At the LAK ΔSCF on r2SCAN geometries level, a Ga atom (neighbours O at 1.80, 1.82 and 1.86 Å; H at 1.69 Å; nearest metal Ga at 3.15 Å; 1.69 Å from the defect) at an O vacancy with one H 3.2 Å away (charge -1; as H on metal; the missing O was bonded to 3 In and 1 Ga; the metals nearest to the vacant site are Zn at 1.4 Å, In at 1.8 Å, In at 2.3 Å, Ga at 3.0 Å and Ga at 3.5 Å) in low-density amorphous InGaZnO4 (5.53 g/cm³) (remark: not checked against measurements; a learned potential made the glass; metals trap two of the electrons, and in HSE06 such forms are almost never as stable as charge +1; includes a lasting rearrangement of the glass; without the cell's charged background, about 0.2 eV higher per unit of positive charge) shows a core-level Ga 2p binding-energy shift (relative to its element's mean in the defect-free film) of 0.05 eV.
According to transition-state theory with Eckart tunneling on ωB97M-V//ωB97X-D3(BJ), TaHCl4 + H2 → TaH2Cl3 + HCl (gas-phase protonolysis) (remark: this method missed its lab check on rates) has a log10 of the reaction probability per collision (100 °C, high-pressure limit) of -21.9, a log10 of the reaction probability per collision (200 °C, high-pressure limit) of -17.9, a log10 of the reaction probability per collision (300 °C, high-pressure limit) of -15.3 and a log10 of the reaction probability per collision (400 °C, high-pressure limit) of -13.5.
According to DD-RSH-CAM, a Si interstitial defect in MgZn3Se4 [P-43m] (ordered phase of the alloy) (remark: a lower state may be missing; the guest may have taken a host atom's site; this method missed its lab check) has a transition level above valence band (+4/+2) of 1.11 eV and a transition level below conduction band (+4/+2) of 2.26 eV.
According to HSE, Sr- and W-codoped o-Hf0.5Zr0.5O2 (Pca2₁), Sr at 3.12% and W at 3.12% of the cation sublattice (no applied stress, random alloy modelled by one Hf15Zr15SrWO64 SQS, single-domain, axis convention: 1 the longest axis, 3 parallel to P on the fluorite-referenced branch) (remark: not checked against measurements) has a piezoelectric constant d33 of -2.1 pm/V, a piezoelectric constant d31 of -9.1 pm/V, a piezoelectric constant d32 of -1.5 pm/V, a piezoelectric constant d15 of -6.0 pm/V, a piezoelectric constant d24 of 6.3 pm/V and a piezoelectric constant d33,f of a clamped film (along c) of -4.42 pm/V.
According to RPBE//rev-vdW-DF2, WBr5* dissociation into WBr4* and Br* on the Si-terminated (112) surface of tetragonal WSi2 with 7.2 preadsorbed H atoms per nm² (simulation cell of 1.24 nm² in the surface plane) (remark: the layer rearranges into a higher form than its reference, and a lower one may exist; the reactant is unbound in this method, so this means little; the top lies below the separated reactants or products) has an activation barrier from the adsorbed reactant of -0.07 eV.
At the HSE level, Lu on Hf's site next to Nb on Hf's site in monoclinic HfO2 [P21/c] (in its lowest form at each charge) (remark: not checked against measurements) shows a relaxation volume (charge 0) of 1.3 Å³, a slope of the formation energy with tensile biaxial strain in the (001) plane (charge 0) of -15 meV/% and a slope of the formation energy with tensile strain under uniaxial stress along [100] (charge 0) of -6 meV/%.
According to r2SCAN+rVV10, the reaction Zr-O + NH3 → Zr-NH2 + H-O of one molecule with one Zr-O bond in ZrSiO4 in the amorphous state (one typical site: 2.24 Å bond, attacked Zr with 6 O neighbors, leaving O with 1 Si and 2 Zr neighbors, angles to the bond 106° and 129°) (remark: a learned potential made the glass; the attacked bond doesn't fully break) has a calculated gap of the cell at Γ (at the transition state) of 4.12 eV and a calculated gap of the cell at Γ (in the product) of 4.20 eV.
According to r2SCAN+rVV10 on rev-vdW-DF2 geometries, an ordered monolayer of the thiol C11H22S (R-SH → RS* + ½ H2, R = undec-10-enyl) on bare Ni(111) surface (remark: this kind of calculation missed its lab check) has a packing density with the lowest energy per molecule (out of 3.85, 4.81 and 5.5) of 3.85 molecules/nm².
At the r2SCAN+rVV10 level, bare ZrN(100) following hydrogen adsorption, 4.8 × 10¹⁴ cm⁻² H added (lateral cell area of 0.84 nm²) (remark: a rebuilt layer, which a real surface needn't reach) shows a work function of 3.67 eV and a change in work function from the unmodified surface of 1.39 eV.
According to r²SCAN, TaC [Fm-3m] (stretched along [111], otherwise unconstrained) (remark: past the first instability in r2SCAN) has a volume change (at 12.5% tensile strain) of 6.6 %, a volume change (at 15% tensile strain) of 8.1 %, a volume change (at 17.5% tensile strain) of 9.6 %, a volume change (at 20% tensile strain) of 11.0 %, a volume change (at 22.5% tensile strain) of 12.5 % and a volume change (at 25% tensile strain) of 14.0 %.
At the rev-vdW-DF2 level, an ordered monolayer of the amine C18H39N (R-NH2 → RNH2*, R = octadecyl) on clean RuAl(110) surface (packing density 3.99 molecules/nm², 1 per supercell) (remark: this kind of calculation missed its lab check; r2SCAN+rVV10's magnetism here may be an artefact) shows a monolayer thickness (from the uncoated surface's top atom to the molecules', not counting H) of 17.5 Å.
According to LC-ωPBE-D3(BJ)/SMD//B3LYP-D4, the wet-etch step in which HF in water breaks the Ge-Si bond of the SiGe cluster model GeHF2-SiH3 (direct reaction in 1 M etchant without forming an adduct, 3 extra explicit solvent waters) (remark: this method missed its lab check) has a Gibbs energy of the product complex relative to the separated reactants (25 °C) of 6.9 kJ/mol.
At the harmonic transition-state theory on optB88-vdW//rev-vdW-DF2 level, the reaction NiCp(NO)* → Ni(cyclo[CCHCHCHCH])(NO)* + H* on Si-terminated NiSi2(111) precovered with 5.2 I per nm² (simulation cell of 1.15 nm² in the surface plane) (remark: the same calculation in rev-vdW-DF2 missed its lab check on clean surfaces' barriers; may be too fast, as any rise to the separated fragments isn't counted) shows a log10 of the reaction probability per collision from the gas (300 °C, if the layer doesn't block it) of -7.5.
At the TASK on r2SCAN geometries level, ZnO (P63mc) with Ge on 6.25% of the Zn sites (2.6×10²¹ cm⁻³) (periodic array of neutral dopants, at the undoped r2SCAN lattice, site symmetry m, no spin-orbit coupling) (remark: not checked against measurements; one dopant per cell can't show mixed charge states) shows a number of free carriers per dopant in the host's bands of 0.00.
According to r²SCAN, a Ga atom (bonded to 5 O; 2.42 Å from the defect) at an O vacancy (charge +2; the missing O was bonded to 3 Ga; nearest metals Ga at 1.8 Å, Ga at 2.1 Å, Ga at 2.4 Å, Ga at 2.8 Å and Ga at 3.3 Å) in Ga2O3 in the amorphous state (remark: such values missed their lab check; a learned potential made the glass; the structure isn't a minimum in HSE06; includes a lasting rearrangement of the glass) has a quadrupole coupling C_Q of ⁷¹Ga of 19.6 MHz and a field-gradient asymmetry η of 0.23.
At the RPBE//rev-vdW-DF2 level, Co(CH2CHCH2)(CO)3* → Co(CO)3* + CH2CHCH2* on Si-terminated CoSi2(111) with 2.7 N(CH3)2 nm⁻² preadsorbed (simulation cell of 1.49 nm² in the surface plane) (remark: the path may rise further; a lower path may have been missed; only an estimate, as no saddle converged) shows an energy of the transition state relative to the gas-phase reactant of 1.94 eV.
According to r2SCAN with a full core hole, an O atom (neighbours Zn at 2.00 Å (which has 4 O), Zn at 2.01 Å (4 O), Zn at 2.03 Å (4 O), Zn at 2.07 Å (4 O)) in amorphous Ga-Zn oxide (Ga:Zn = 1:5) (defect-free, quenched sample 1, 1 eV broadening, energy scale calibrated to ZnO's measured peak) (remark: not checked against measurements; a learned potential made the glass) has a peak cross-section of the O K-edge absorption (1st of 2 peaks) of 1.28 Mb and a peak cross-section of the O K-edge absorption (2nd of 2 peaks) of 0.72 Mb.
At the r2SCAN-D4/SMD//B3LYP-D4 level, H3PO4-induced rupture of the Si-O linkage in the Si(CH2CH2CF3)(OH)2-OSiH3 cluster (a model of a low-k film or a silane monolayer) in aqueous solution (with 3 extra explicit water molecules and 1 M etchant, via an associative route) (remark: this method missed its lab check; the change with temperature is unreliable; a lower path may exist) shows a log10 of the Eyring rate per bond in s⁻¹ (80 °C, 1 mol/L of etchant) of 0.3 and a log10 of the Eyring rate per bond in s⁻¹ (160 °C, 1 mol/L of etchant) of 0.6.
According to ωB97M-V without VV10//ωB97X-D3(BJ), gaseous NbCl5(NHMe2) (name: pentachloro(dimethylamine)niobium) has a dipole moment of 4.48 D.
At the HSE06+D3(BJ)//r2SCAN+rVV10 level, a 2-atom Sn cluster on bare Ge(100), with buckled dimers (p(2×2)) (lowest form found, unreacted with the surface) (remark: the same calculation in r2SCAN+rVV10 missed its lab check) shows a binding energy per atom against isolated adatoms (positive if bound) of 0.27 eV, an energy to detach one atom as an isolated adatom of 0.54 eV and a binding energy per atom against free atoms (positive if bound) of 3.48 eV.
At the RPBE on rescaled r2SCAN geometries level, C trapped at a vacancy of Pd in Pd2Si [P-62m] (the lowest of the inequivalent Pd sites, C next to 2 Si and 2 Pd, including the vacancy's formation, C taken from diamond, removed Pd referred to the pure element) (remark: not checked against measurements) shows a solution energy (without zero-point energy) of 3.62 eV.
At the r2SCAN with a full core hole level, an O atom (neighbours Ga at 1.80 Å (which has 4 O), Ga at 1.88 Å (4 O), In at 2.13 Å (5 O); 1.42 Å from the defect) at an O vacancy (charge +2; the missing O was bonded to 1 In and 2 Ga; nearest metals Ga at 1.7 Å, Ga at 1.9 Å, In at 2.2 Å, In at 3.2 Å and Ga at 3.5 Å) in amorphous indium gallium oxide with an atomic In:Ga ratio of 1:2 (1 eV broadening applied, energy calibrant: measured ZnO peak) (remark: not checked against measurements; a learned potential made the glass) shows a peak cross-section of the O K-edge absorption (1st of 3 peaks) of 1.27 Mb, a peak cross-section of the O K-edge absorption (2nd of 3 peaks) of 0.69 Mb and a peak cross-section of the O K-edge absorption (3rd of 3 peaks) of 0.70 Mb.
According to r²SCAN, interstitial C in WN [Pm-3m] (under 1 bar each of CH4 and H2, if no compound forms) (remark: not checked against measurements) has a log10 of the solubility in C atoms per host atom (100 °C) of -10.9 and a log10 of the solubility in C atoms per host atom (400 °C) of -4.1.
At the HSE06 on r2SCAN geometries level, an O atom (bonded to 1 In and 2 Ga at 1.82 to 2.20 Å) in non-crystalline In–Ga–Zn oxide with [In]:[Ga]:[Zn] = 1:2:1 (pristine, quenched model 7) (remark: such values missed their lab check; a learned potential made the glass) shows a quadrupole coupling C_Q of ¹⁷O of 5.85 MHz.
At the HSE06 on r2SCAN geometries level, an O atom (bonded to 3 Ga; to 1 In and 2 Ga without the defect; 3.42 Å from the defect) at interstitial H (charge +1; as a hydroxyl; nearest metals Ga at 2.4 Å, In at 2.6 Å, Ga at 2.8 Å, Ga at 2.9 Å and In at 3.0 Å) in amorphous indium gallium oxide with an atomic In:Ga ratio of 2:1 (remark: such values missed their lab check; a learned potential made the glass) shows a quadrupole coupling C_Q of ¹⁷O of 4.62 MHz.
At the r2SCAN+rVV10 level, Al-doped polar orthorhombic HfO2 (Pca2₁) with Al on 12.5% of cation sites and charge-compensating vacancies on 3.12% of O sites (epitaxial constraint: polar phase (001), biaxial strain -2%, orientation of lowest energy for this phase, 1 SQS, Hf28Al4O62) (remark: not checked against measurements; a more distorted form of the stress-free polar phase is lower) shows an energy relative to the polar Pca21 film of -10.8 meV per formula unit.
According to rev-vdW-DF2, the band of the antisymmetric Si-F stretch of F bonded to Mo and Si (one mode per cell) at the reacting site before the step F* + SiF3* → SiF4 (earlier: SiF4 dissociates at its bond to F) on clean Mo(110) surface (lateral cell size 1.1 nm²) has a mean length of the stretching bonds of 1.682 Å.
According to LAK on r2SCAN geometries, an O atom (bonded to 2 Ga and 1 Zn; 3.36 Å from the defect) at an O vacancy (charge 0; the missing O was bonded to 2 Ga and 1 Zn; nearest metals Ga at 1.4 Å, Ga at 1.5 Å, Zn at 2.1 Å, Zn at 3.1 Å and Ga at 3.1 Å) in amorphous gallium zinc oxide with an atomic Ga:Zn ratio of 2:1 (remark: such values missed their lab check; a learned potential made the glass) has a quadrupole coupling C_Q of ¹⁷O of 5.57 MHz.
At the GGA-PBEsol level, the band of the O-H stretch of hydrogen-bonded OH bonded to Si (one mode per cell) at the reacting site before the step O-H* + O-Ru(EtCp)* → (O)2Ru* + EtCpH (earlier: Ru(EtCp)(dmpd) binds at O-H and loses dmpd as Hdmpd; dmpd = 2,4-dimethylpentadienyl) on amorphous SiO2 slab bearing 4.1 OH per square nanometer of surface (lateral cell size 1.5 nm²) (remark: one small patch, and a learned potential made the glass) shows a mean length of the stretching bonds of 1.040 Å.
At the r2SCAN on HSE06 geometries level, the H-Al pair (H_i–Al_Zr) in m-ZrO2 (charge -1, spin 1/2, about C1 symmetry, nucleus: Zr with 7 O at 2.03 to 2.31 Å, 3.92 Å from the atom with the most spin) (remark: hardly checked against measurements for such a metal; this charge is never the stable one; much of the isotropic part may be the PAW potential's error; the isotropic part is numerically unsure by about 3 MHz; the orbital term is left out, and may be large; the isotropic part lacks core polarization; in a test radical the isotropic part was over 25% off the all-electron value) shows an isotropic ⁹¹Zr hyperfine coupling a of 6.84 MHz.
According to LDA, rock salt Zn0.67Mg0.33O with Se on 8.33% of the anion sites (stress-free, Zn32Mg16O44Se4 SQS supercell, one configuration) (remark: the same calculation in r2SCAN+rVV10 missed its lab check) has an energy relative to the wurtzite phase of 157.1 meV per formula unit.
According to PBEsol ΔSCF on r2SCAN geometries, S on As's site next to Zn on Ga's site in zinc-blende GaAs [F-43m] (charge 0, atom: As with 1 Zn at 2.43 Å and 3 Ga at 2.43 to 2.44 Å, 2.4 Å from the defect) (remark: such values missed their lab check; one k-point can split like atoms by about 0.3 eV) has a core-level As 3d binding-energy shift (relative to the perfect crystal) of -0.23 eV.